DFT results

Task: estimate the r²SCAN+rVV10 result for a Pca2_1 ZrO2 (100) slab in vacuum (3 cation layers) (polar axis [001], no adsorbates) (remark: not checked against measurements; it may have no barrier to the lower form; only metastable).
Answer: mean bond length of O bound to 2 cations (at the face with the higher vacuum level) 1.97 Å, mean Bader charge of O bound to 2 cations (at the face with the higher vacuum level) -1.20 e, mean bond length of O bound to 3 cations (at the face with the higher vacuum level) 2.16 Å and mean Bader charge of O bound to 3 cations (at the face with the higher vacuum level) -1.36 e